Ti4GeSiC2 (space group P-6m2) was studied in PET-OMat-S (machine-learned potential), where its bulk modulus K equals 161 GPa.

Mg2GaAl2 (space group P2/m) was studied in GGA-PBEsol, where its bulk modulus K equals 57 GPa.

LiAgIn2SeS3 (space group P1) was studied in HSE12s, where its bulk modulus K equals 45 GPa.

Within PET-OMat-S (machine-learned potential), K2YBiSeS3 (space group Pm) is found to have a bulk modulus K of 38 GPa.

MgV2S4 (space group C2/m) was studied in SevenNet-l3i5 (machine-learned potential), where its bulk modulus K equals 73 GPa.

MgRhSb (space group F-43m) was studied in HISS, where its bulk modulus K equals 113 GPa.

Sn3Ge2SiN8 (space group R3m) was studied in PET-OMat-S (machine-learned potential), where its bulk modulus K equals 189 GPa.

CaZnLaAg (space group P4mm) was studied in HSE, where its bulk modulus K equals 38 GPa.